Calculated properties

* PdAu (No. 129), (110)-oriented surface, 4.0 Å thick film: DFT-r2SCAN (remark: doubtful: it includes the strain energy of another functional's geometry) specific surface energy 1.48 J/m^2
* PbSn3O4, substitutional Cu impurity at the Pb site in a sheet, 1 out of 4: PET-OMat-S (machine-learned potential) substitutional energy 1.47 eV